Simulation summary

HfB2 (P6/mmm), Nb at the Hf position (NbHf); r2SCAN meta-GGA; Bader charge on Nb 1.36 e; local magnetic moment on Nb 0 μ_B; defect relaxation volume -2.2 Å³; nearest Nb–B separation 2.50 angstrom; nearest Nb–Hf separation 3.13 angstrom
thermal ALD of Pt on Pt(111) using PtF6 and CH3CH2OH, doses: 10 Pa for 2 s then 100 Pa for 10 s, with 5 s purges; a mean-field microkinetic model on RPBE//rev-vdW-DF2 (worse than guessing on published processes) (remark: this model missed its lab check; no growth of Pt; that may be false, as this functional puts deposition too far uphill); net Pt loading per cycle at T = 100 °C -0.054 atoms/nm²
gas-phase dissociative ionization e⁻ + Nb(O)H(OiPr)2 → Nb(O)H(OiPr) + OiPr⁺ (rearranged) + 2 e⁻; ωB97M-V//ωB97X-D3(BJ) (remark: not checked against measurements); thermodynamic threshold energy at 0 K 10.48 eV
amorphous In-Zn mixed oxide with a molar In-to-Zn ratio of 1:1, Zn atom (with a share of the trapped electrons; neighbours O at 1.93, 2.03 and 2.15 Å; nearest metal In at 2.60 Å; 1.76 Å from the defect) at an O vacancy (charge 0; the missing O was bonded to 1 In and 2 Zn; nearest metals In at 1.2 Å, Zn at 1.8 Å, Zn at 1.8 Å, In at 3.4 Å and Zn at 3.5 Å); HSE06 ΔSCF on r²SCAN geometries (remark: not checked against measurements; a learned potential made the glass); Zn 2p core-level shift (CLS) from the mean Zn binding energy in the pristine film 0.26 eV
FE Hf0.5Zr0.5O2(111) (Pca2_1) between (111)-oriented platinum plates with no voltage across them, 6 cation planes thick, ordered alloy, fcc Pt strained to fit the film, abrupt single-domain model, polarization counted from cubic fluorite, with Y in place of all the outermost cations and 1/2 O removed for each outermost cation at its top interface, polarized away from the top interface; r²SCAN+rVV10 (remark: the same calculation in HSE06 missed its lab check); electron barrier Φe at the interface with negative bound polarization charge 3.38 eV; EC − EF at the interface that the polarisation points towards 2.42 eV; Φp (P pointing away from the interface) 1.19 eV; hole barrier height for polarization directed toward the interface 2.15 eV
Bi3SbTe6 (R-3m), I at the Te position (ITe), ordered compound, not a random alloy, Wyckoff site 3a, 6 × Bi at d_avg = 3.26 Å, Δμi = 0 for every element i (relative to the pure element); HSE06 hybrid DFT (remark: not checked against measurements); formation energy for EF in the middle of the band gap -0.08 eV; q minimizing the formation energy E_f(q) at EF = Eg/2 above the VBM 1 e; formation energy (charge +1, Fermi level at VBM) -0.44 eV
corundum (Al2O3), Ge-C pair (GeAl–CAl), most stable geometry for each charge state; HSE06 hybrid DFT (remark: not checked against measurements); V_rel (q = +2, EF = VBM) 3.3 Å³; relaxation volume of the defect with charge +2, electron chemical potential at the CBM 19.7 Å³; rate of change of the formation energy with equibiaxial tensile strain in (001), charge +2, Fermi level at the top of the valence band 195 meV/%; strain derivative of the defect formation energy under uniaxial tension along [100], charge state +2, Fermi level at the VBM 68 meV/%
reaction SiH3N(CH3)2* → N(CH3)2* + SiH3* on Si-terminated C54-TiSi2(111) precovered with 4.4 CH3CH(CH3)O per nm², lateral cell area: 1.36 nm²; RPBE//rev-vdW-DF2 (remark: the layer has a lower arrangement that the search missed; the surface itself rearranges; counts from the reactant's rearranged layer; the top may be too high, as its layer is in a higher form than the reactant's; the search may have missed a lower arrangement of the layer); ETS relative to the gas-phase reactant 4.28 eV
oxygen vacancy (V_O) in low-density amorphous InGaZnO4 (ρ = 5.24 g/cm³), model 3 (168 atoms/cell); HSE06 + transition-state theory with r²SCAN prefactors (remark: a learned potential made the glass; not checked against measurements; corrected for the glass's own relaxation); log D (base 10, D in cm²/s) at 100 °C with EF pinned at the CBM and trapping in the 0 charge state -22.4; log D (base 10, D in cm²/s) at 200 °C with EF pinned at the CBM and trapping in the 0 charge state -17.6; log D (base 10, D in cm²/s) at 300 °C with EF pinned at the CBM and trapping in the 0 charge state -14.6; log D (base 10, D in cm²/s) at 400 °C with EF pinned at the CBM and trapping in the 0 charge state -12.5
β-Ga2O3 (C2/m), Ca on Ga's site next to a vacancy of Ga, on the Ga site with 4 O neighbours at a mean 1.84 Å and the Ga site with 6 O neighbours at a mean 2.00 Å, net spin 1 μB at charge -1 and 0 μB at charge -2; HISS (remark: one charge is never the lowest (negative U); the host also self-traps holes; from an extrapolated curve; such barriers missed their lab check, and real ones can be far lower); classical hole-capture energy barrier from the crossing of the configuration-coordinate curves, initial charge -2 0.23 eV
t-Hf0.5Zr0.5O2:Ba (P42/nmc) with 6.25% Ba on the cation sublattice and 3.12% charge-compensating V_O on the O sublattice, epitaxially strained to the (001) plane of the polar phase at 0% biaxial strain, in its own lowest-energy orientation, single Hf15Zr15Ba2O62 SQS; r²SCAN+rVV10 (remark: the tetragonal cell is distorted, and is tetragonal only on average); average Bader charge per Ba atom 1.54 e; average Bader charge per Hf atom 2.72 e; average Bader charge per Zr atom 2.68 e; average Bader charge per O atom -1.36 e
amorphous oxide with a metal composition of In:Ga:Zn = 2:3:1, In atom (bonded to 5 O and 1 H; to 7 O without the defect; 1.92 Å from the defect) at an O vacancy holding one H (charge +1; as H on metal; the missing O was bonded to 2 In and 2 Ga; nearest metals In at 2.1 Å, Ga at 2.2 Å, Ga at 2.4 Å, In at 2.5 Å and Zn at 2.9 Å); r2SCAN meta-GGA (remark: such values missed their lab check, which had only other elements; a learned potential made the glass); ¹¹⁵In quadrupolar coupling constant C_Q -148 MHz; electric field gradient asymmetry parameter 0.54
Ru (P63/mmc), cleavage through a sheet of As on Ru sites in the (0001) plane, 3.95 As per nm² or 1 per 4 primitive cells of the plane, neutral cell, cut between atomic planes 2.13 Å apart; r2SCAN meta-GGA (remark: r2SCAN probably overstates the clean faces' magnetism); rigid-body separation energy E_sep at a crack opening of 0.25 Å 0.402 J m⁻²; rigid-body separation energy E_sep at a crack opening of 0.45 Å 1.002 J m⁻²; rigid-body separation energy E_sep at a crack opening of 0.65 Å 1.622 J m⁻²; rigid-body separation energy E_sep at a crack opening of 0.9 Å 2.321 J m⁻²; rigid-body separation energy E_sep at a crack opening of 1.4 Å 3.359 J m⁻²; rigid-body separation energy E_sep at a crack opening of 2.2 Å 4.171 J m⁻²
amorphous Ga-Zn mixed oxide with a molar Ga-to-Zn ratio of 1:2, Zn atom (neighbours O at 1.92, 2.01 and 2.02 Å; H at 1.60 Å; nearest metal Zn at 2.80 Å; 1.6 Å from the defect) at interstitial H (charge -1; as H on metal; nearest metals Zn at 1.6 Å, Zn at 1.7 Å, Ga at 2.7 Å, Zn at 3.0 Å and Ga at 3.5 Å); LAK ΔSCF on r²SCAN geometries (remark: not checked against measurements; a learned potential made the glass; usually not the lowest form at this charge; includes a lasting rearrangement of the glass; without the cell's charged background, about 0.2 eV higher per unit of positive charge); Zn 2p core-level shift (CLS) from the mean Zn binding energy in the pristine film 0.19 eV
gaseous SbCl3(OMe2)⁺, doublet, cation of: trichloro(dimethyl ether)antimony; ωB97X-D3(BJ); vibrational zero-point energy 2.337 eV
amorphous In-Ga oxide (In:Ga = 1:5), O atom (bonded to 3 Ga; 3.08 Å from the defect) at an O vacancy with two H 4.2 and 7.2 Å away (charge +2; as one H on metal and a hydroxyl; the missing O was bonded to 3 Ga; the metals nearest to the vacant site are Ga at 1.9 Å, Ga at 2.2 Å, Ga at 2.3 Å, Ga at 3.0 Å and Ga at 3.0 Å); r2SCAN meta-GGA (remark: not checked against measurements; a learned potential made the glass; without the cell's charged background, about 0.2 eV higher per unit of positive charge; with the core hole its sign may differ); ΔEB(O 1s, initial state) with respect to the pristine-film O average 0.81 eV; ΔEB(O 1s, initial state) with respect to the same site in the defect-free cell 0.34 eV
Al3Pd2 (P-3m1), (11-20) cleavage, D5₁₃, cleaved between planes 2.11 Å apart, Pd and Al outermost on both faces; r2SCAN meta-GGA (remark: not checked against measurements); Griffith work of fracture after relaxation in a 1×1 in-plane cell (both fracture surfaces together) 3.02 J m⁻²; unrelaxed cleavage energy (total for both faces) 3.11 J m⁻²; σ_max of the rigid traction–separation curve 20.6 GPa; crack opening at the maximum of the traction–separation curve 0.6 angstrom; rigid W_sep per broken bond 0.46 eV
Ni (Fm-3m), open ledge with line direction [11-2] on the (111)-oriented surface, vicinal model: unreconstructed (354), single-height steps, terrace width = 9.8 Å; DFT (PBEsol) (remark: the same calculation in r2SCAN+rVV10 missed its lab check); step formation energy E_step per unit cell along the step 854 meV; formation energy per unit length of step edge 201.4 meV/Å
the aqueous cleavage of the Sn-O bond of Sn(OH)-OSnOH (a cluster model of SnO) by OH⁻, 3 further explicit waters, etchant at 1 mol/L, hydrolysis; ωB97M-V/SMD//B3LYP-D4 (remark: this method missed its lab check; includes the metal's uptake of water; the metal may hold too few waters; forms with a further bridge, which can be much lower, were left out); electronic energy ΔE of the prereaction complex referenced to the free reactants -181.0 kJ mol⁻¹; relative electronic energy of the product complex (separated reactants set to zero) -161.3 kJ mol⁻¹
beta-Si3N4 (P63/m), Hf-Ge pair (HfSi–GeSi), in the q = -2 charge state; r2SCAN meta-GGA (remark: such values missed their lab check); initial-state chemical shift of the silicon 2p binding energy for one atom 4.0 Å from the centre of the defect, referenced to the perfect lattice -1.03 eV; initial-state chemical shift of the silicon 2p binding energy for one atom 4.1 Å from the centre of the defect, referenced to the perfect lattice -1.57 eV; initial-state chemical shift of the silicon 2p binding energy for one atom 4.6 Å from the centre of the defect, referenced to the perfect lattice -1.52 eV
amorphous In-Zn mixed oxide with a molar In-to-Zn ratio of 1:2, In atom (bonded to 5 O at 2.05 to 2.23 Å), melt-quench model no. 4, without defects; r2SCAN meta-GGA (remark: such values missed their lab check, which had only other elements; a learned potential made the glass; the sign means little, as η is near 1); ¹¹⁵In quadrupolar coupling constant C_Q -235 MHz; electric field gradient asymmetry parameter 0.91
near-interface Si dangling-bond defect backed by one Si and two O in SiO2 on Si(111), 1.4 Å into the amorphous SiO2 from interface 1, total charge 0, reaction: Si-H → bare Si + H in a nearby bond; HSE06 hybrid DFT (remark: one path at one site in one model; the end is hardly a minimum; the products have a lower arrangement; this method missed its lab check); reverse reaction barrier 0.03 eV; EFS − EIS 3.41 eV
sinoite (Si2N2O), P-F pair (PSi–FO), charge +1, spin 1/2, about C1 symmetry, nucleus: O with 2 Si at 1.61 to 1.63 Å, 4.11 Å from the atom with the most spin; HSE06 hybrid DFT; smallest-magnitude principal value of the ¹⁷O hyperfine tensor -2.76 MHz; intermediate-magnitude principal value of the ¹⁷O hyperfine tensor -2.83 MHz; ¹⁷O principal hyperfine coupling constant (largest in magnitude) -5.90 MHz; A_iso^core(¹⁷O) 0.72 MHz
amorphous oxide with a metal composition of In:Ga:Zn = 1:4:1, O atom (bonded to 3 Ga; 3.59 Å from the defect) at an O vacancy holding one H (charge +1; as H on metal; the missing O was bonded to 1 In, 1 Ga and 1 Zn; nearest metals Ga at 2.1 Å, Zn at 2.1 Å, In at 2.7 Å, Ga at 2.7 Å and Zn at 3.1 Å); HSE06 on r²SCAN geometries (remark: such values missed their lab check; a learned potential made the glass); NQCC C_Q for ¹⁷O 4.65 MHz
A-type La2O3, Si-Ge pair (SiLa–GeLa), charge 0, C1 but nearly Cs symmetry, local vibrational mode: the 4th highest of 4 found about its light atoms; r2SCAN meta-GGA (remark: its lab check passed, but had no case like this); harmonic vibrational frequency shift on substituting ³⁰Si for the defect's ²⁸Si -5.4 cm^-1
H-covered Si(001)-2×1, reaction GeH3SiH3(g) + H* → GeH3* + SiH4(g) (exchange with a surface group; the molecule's Ge atom gives one of its own H atoms to the leaving group, and takes the surface's) at a surface Si atom, 2.36 nm² cell; r²SCAN+rVV10 (remark: not checked against measurements); energy barrier relative to the adsorbed reactants 1.56 eV; TS energy relative to isolated reactants 1.20 eV; reverse barrier from the adsorbed products 1.64 eV; overall ΔE‡ including the desorption step (greatest rise from any state to any that follows it) 1.56 eV
step HCOOH* + I* → HCOO* + HI* on Mo(321) with a preadsorbed I coverage of 5.4 nm⁻², lateral cell area: 1.11 nm²; optB88-vdW//rev-vdW-DF2 (remark: the same calculation in rev-vdW-DF2 missed its lab check on clean surfaces' barriers; the layer rearranges into a higher form than its reference, and a lower one may exist; the path's real top is probably higher; only an estimate, as no saddle converged; it binds differently on the clean surface); ΔΔE_TS (covered − clean, each vs. gas phase) 2.07 eV
the reaction AlH(CH3)Cl* → AlH(CH3)* + Cl* on Al-terminated NiAl(100); RPBE//rev-vdW-DF2; forward activation barrier from the adsorbed reactant 0.17 eV; ETS relative to the gas-phase reactant -1.69 eV
InGaZnO4 (R3m) with Sb on 4% of the Zn sites (4.9×10²⁰ cm⁻³), crystal with Ga and Zn in separate layers, periodic array of neutral dopants, at the undoped r2SCAN lattice, site symmetry m, no spin-orbit coupling; r2SCAN meta-GGA (remark: not checked against measurements); calculated band center of the Sb s-derived in-gap state above the valence band edge 1.22 eV; calculated lower bound of the Sb s defect band in the gap, referenced to the VB edge 1.17 eV; calculated upper limit of the Sb s impurity level in the bandgap, referenced to the VBM 1.25 eV; f_occ of the Sb s in-gap level 100 %; Sb-atom weight of the Sb s gap level 28 %
gaseous GaH2(NEt2), name: (diethylamido)dihydridogallium; binary-encounter-Bethe (BEB) theory on G0W0 levels//ωB97X-D3(BJ) (remark: not checked against measurements); electron impact energy at maximum σ_ion 74 eV
trigonal YOF, Cr in an interstitial position (Cr_i); r²SCAN with HSE06 band edges (remark: a lower state may be missing; less sure for a partly filled d or f shell; the carriers may be the host's own; a charge may not be stable; the host's gap may be too narrow); transition level ε(0/-) measured from the VBM 6.16 eV; transition level ε(0/-) measured down from the CBM 0.48 eV; transition level ε(-/2-) measured from the VBM 6.27 eV; transition level ε(-/2-) measured down from the CBM 0.37 eV
H3O⁺-mediated Hf–O bond hydrolysis in Hf(OH)3–OHf(OH)3 (HfO2 cluster model) in aqueous solution, hydrolysis reaction, 6 additional explicit waters, etchant concentration 1 mol/L; ωB97M-V/SMD//B3LYP-D4 (remark: this method missed its lab check; the change with temperature is unreliable; the metal has fewer neighbors than in many solids, so may react far more easily than its film; the metal may hold too few waters; ωB97M-V's barriers on metals are below measured ones; forms with a further bridge, which can be much lower, were left out); ΔG‡ at 80 °C (maximum rise in G from the reactants or any prior minimum) 62.8 kJ mol⁻¹; log10 of the reaction rate per bond in 1/s from the Eyring equation at 80 °C with 1 M etchant 3.6; ΔG‡ at 160 °C (maximum rise in G from the reactants or any prior minimum) 63.6 kJ mol⁻¹; log10 of the reaction rate per bond in 1/s from the Eyring equation at 160 °C with 1 M etchant 5.3